An O atom (bonded to 3 In at 2.04 to 2.15 Å) in amorphous InGaZnO$_{4}$ quenched at 270 K/ps (sample 8, generated by quenching, no defect introduced) was studied in HSE06 on r2SCAN geometries (remark: such values missed their lab check; a learned potential made the glass), where its ¹⁷O quadrupolar coupling constant C_Q equals 4.63 MHz.